Calculated properties

formula; system; functional; remark; result
a-InZnO (In:Zn = 1:3); "Zn atom (bonded to 3 O and 1 H; to 4 O without the defect; 1.75 Å from the defect) at an O vacancy with one H 3.2 Å away (charge -1; as H on metal; the missing O was bonded to 4 Zn; the metals nearest to the vacant site are Zn at 1.5 Å, Zn at 1.6 Å, Zn at 2.0 Å, Zn at 2.7 Å and Zn at 3.2 Å)"; HSE06 on r2SCAN geometries; "such values missed their lab check; a learned potential made the glass; it may ionize in a larger cell; metals trap two of the electrons, and in HSE06 such forms are almost never as stable as charge +1"; ⁶⁷Zn quadrupole coupling C_Q (eQV_zz/h) 22.7 MHz
a-GaZnO (Ga:Zn = 1:2); "Zn atom (bonded to 4 O; 3.84 Å from the defect) at interstitial H (charge +1; as a hydroxyl; nearest metals Zn at 2.4 Å, Zn at 2.5 Å, Zn at 2.6 Å, Zn at 3.2 Å and Zn at 3.2 Å)"; r2SCAN; "such values missed their lab check; a learned potential made the glass"; "⁶⁷Zn quadrupole coupling C_Q (eQV_zz/h) 32.5 MHz; asymmetry parameter η of the electric field gradient tensor 0.25"
a-GaZnO (Ga:Zn = 1:1); "Zn atom (bonded to 4 O; 3.80 Å from the defect) at interstitial H (charge -1; as H on metal; nearest metals Zn at 1.6 Å, Zn at 1.8 Å, Ga at 3.1 Å, Ga at 3.2 Å and Zn at 3.3 Å)"; HSE06 on r2SCAN geometries; "such values missed their lab check; a learned potential made the glass; usually not the lowest form at this charge"; ⁶⁷Zn quadrupole coupling C_Q (eQV_zz/h) 22.2 MHz
amorphous In-Zn oxide (In:Zn = 1:5); "Zn atom (bonded to 4 O; 3.15 Å from the defect) at interstitial H (charge +1; as a hydroxyl; nearest metals Zn at 2.4 Å, Zn at 2.4 Å, Zn at 2.5 Å, Zn at 2.8 Å and Zn at 2.8 Å)"; LAK on r2SCAN geometries; "such values missed their lab check; a learned potential made the glass"; ⁶⁷Zn quadrupole coupling C_Q (eQV_zz/h) -26.6 MHz
a-InZnO (In:Zn = 1:2); "Zn atom (bonded to 4 O; 3.61 Å from the defect) at an O vacancy holding two H (charge +2; as one H on metal and a hydroxyl; the missing O was bonded to 1 In and 3 Zn; nearest metals Zn at 1.9 Å, Zn at 2.0 Å, In at 2.2 Å, Zn at 2.2 Å and Zn at 2.8 Å)"; LAK on r2SCAN geometries; "such values missed their lab check; a learned potential made the glass"; ⁶⁷Zn quadrupole coupling C_Q (eQV_zz/h) 37.1 MHz
amorphous Ga-Zn oxide (Ga:Zn = 2:1); "Zn atom (bonded to 4 O; to 5 O without the defect; 3.93 Å from the defect) at an O vacancy holding one H (charge -1; as H on metal; the missing O was bonded to 3 Ga; nearest metals Ga at 1.2 Å, Ga at 1.8 Å, Ga at 2.8 Å, Ga at 2.9 Å and Zn at 3.5 Å)"; LAK on r2SCAN geometries; "such values missed their lab check; a learned potential made the glass; metals trap two of the electrons"; ⁶⁷Zn quadrupole coupling C_Q (eQV_zz/h) 28.6 MHz
non-crystalline In–Ga–Zn oxide with [In]:[Ga]:[Zn] = 1:3:2; "Zn atom (bonded to 5 O; 2.81 Å from the defect) at interstitial H (charge -1; as a hydroxyl; nearest metals Zn at 2.4 Å, Ga at 2.4 Å, In at 2.7 Å, Zn at 2.8 Å and Zn at 2.8 Å)"; r2SCAN; "such values missed their lab check; a learned potential made the glass; metals trap two of the electrons, and in HSE06 such forms are almost never as stable as charge +1"; "⁶⁷Zn quadrupole coupling C_Q (eQV_zz/h) -21.1 MHz; asymmetry parameter η of the electric field gradient tensor 0.50"
a-GaZnO (Ga:Zn = 1:5); "Zn atom (bonded to 3 O; to 4 O without the defect; 1.68 Å from the defect) at an O vacancy (charge 0; the missing O was bonded to 4 Zn; nearest metals Zn at 1.6 Å, Zn at 1.7 Å, Zn at 1.7 Å, Zn at 2.0 Å and Zn at 3.1 Å)"; HSE06 on r2SCAN geometries; "such values missed their lab check; a learned potential made the glass; the sign means little, as η is near 1"; ⁶⁷Zn quadrupole coupling C_Q (eQV_zz/h) -17.1 MHz
non-crystalline In–Ga–Zn oxide with [In]:[Ga]:[Zn] = 1:3:6; "Zn atom (bonded to 4 O; 2.65 Å from the defect) at an O vacancy (charge 0; the missing O was bonded to 1 Ga and 3 Zn; nearest metals Zn at 1.5 Å, Ga at 1.6 Å, Zn at 2.0 Å, Zn at 2.7 Å and Zn at 3.5 Å)"; LAK on r2SCAN geometries; "such values missed their lab check; a learned potential made the glass; the sign means little, as η is near 1"; ⁶⁷Zn quadrupole coupling C_Q (eQV_zz/h) 30.1 MHz
non-crystalline In–Ga–Zn oxide with [In]:[Ga]:[Zn] = 2:1:3; Zn atom (bonded to 4 O at 1.94 to 2.08 Å), quenched sample no. 3, free of defects; r2SCAN with semicore states; "such values missed their lab check; a learned potential made the glass"; ⁶⁷Zn quadrupole coupling C_Q (eQV_zz/h) 19.9 MHz
non-crystalline In–Ga–Zn oxide with [In]:[Ga]:[Zn] = 1:1:4; Zn atom (bonded to 5 O at 1.92 to 2.39 Å), quenched sample no. 5, free of defects; r2SCAN with semicore states; "such values missed their lab check; a learned potential made the glass"; ⁶⁷Zn quadrupole coupling C_Q (eQV_zz/h) -27.6 MHz
non-crystalline In–Ga–Zn oxide with [In]:[Ga]:[Zn] = 1:4:1; Zn atom (bonded to 4 O at 1.92 to 2.04 Å), quenched sample no. 6, free of defects; LAK on r2SCAN geometries; "such values missed their lab check; a learned potential made the glass"; ⁶⁷Zn quadrupole coupling C_Q (eQV_zz/h) -22.0 MHz
non-crystalline In–Ga–Zn oxide with [In]:[Ga]:[Zn] = 1:2:1; Zn atom (bonded to 4 O at 1.94 to 2.02 Å), quenched sample no. 8, free of defects; LAK on r2SCAN geometries; "such values missed their lab check; a learned potential made the glass"; ⁶⁷Zn quadrupole coupling C_Q (eQV_zz/h) 15.7 MHz
non-crystalline In–Ga–Zn oxide with [In]:[Ga]:[Zn] = 5:1:3; "Zn atom (bonded to 4 O; 2.02 Å from the defect) at an O vacancy (charge +2; the missing O was bonded to 2 In and 2 Zn; nearest metals Zn at 1.8 Å, Zn at 2.0 Å, In at 2.4 Å, In at 2.4 Å and Ga at 3.1 Å)"; LAK on r2SCAN geometries; "such values missed their lab check; a learned potential made the glass; includes a lasting rearrangement of the glass; the sign means little, as η is near 1"; ⁶⁷Zn quadrupole coupling C_Q (eQV_zz/h) 15.3 MHz
non-crystalline In–Ga–Zn oxide with [In]:[Ga]:[Zn] = 1:1:2; "Zn atom (bonded to 3 O; to 4 O without the defect; 2.51 Å from the defect) at an O vacancy holding one H (charge +1; as H on metal; the missing O was bonded to 1 Ga and 2 Zn; nearest metals Ga at 1.9 Å, Zn at 1.9 Å, Zn at 2.5 Å, Ga at 3.3 Å and Zn at 3.4 Å)"; LAK on r2SCAN geometries; "such values missed their lab check; a learned potential made the glass"; ⁶⁷Zn quadrupole coupling C_Q (eQV_zz/h) 51.8 MHz
a-InGaZnO4 cooled at a rate of 3 × 10¹² K/s; "Zn atom (bonded to 4 O; 3.25 Å from the defect) at an O vacancy holding one H (charge -1; as H on metal; the missing O was bonded to 1 In, 1 Ga and 1 Zn; nearest metals Ga at 1.6 Å, In at 1.9 Å, Zn at 1.9 Å, Ga at 3.2 Å and In at 3.5 Å)"; LAK on r2SCAN geometries; "such values missed their lab check; a learned potential made the glass; metals trap two of the electrons, and in HSE06 such forms are almost never as stable as charge +1; includes a lasting rearrangement of the glass; the sign means little, as η is near 1"; ⁶⁷Zn quadrupole coupling C_Q (eQV_zz/h) 21.1 MHz
non-crystalline In–Ga–Zn oxide with [In]:[Ga]:[Zn] = 3:2:1; Zn atom (bonded to 4 O at 1.94 to 2.04 Å), quenched sample no. 6, free of defects; LAK on r2SCAN geometries; "such values missed their lab check; a learned potential made the glass"; ⁶⁷Zn quadrupole coupling C_Q (eQV_zz/h) -9.5 MHz
a-InZnO (In:Zn = 1:1); "Zn atom (bonded to 4 O; 2.59 Å from the defect) at an O vacancy holding two H (charge +2; as one H on metal and a hydroxyl; the missing O was bonded to 3 In and 1 Zn; nearest metals Zn at 1.8 Å, In at 2.2 Å, In at 2.3 Å, In at 2.8 Å and In at 3.0 Å)"; HSE06 on r2SCAN geometries; "such values missed their lab check; a learned potential made the glass"; ⁶⁷Zn quadrupole coupling C_Q (eQV_zz/h) 17.1 MHz